* Cu5InSe4 (space group Pc): r2SCAN+rVV10 calculated band gap E<sub>g</sub> 0.00 eV